Simulation summary

diamond cubic Si in Fd-3m, vacancy of Si next to interstitial F, charge 0, spin 1/2, about Cs symmetry, nucleus: Si with 4 Si at 2.35 to 2.36 Å, 3.74 Å from the atom with the most spin, mean of 2 alike by DD-PBE0 on HSE06 geometries → net spin on the atom (in its Voronoi cell) 0.033 electrons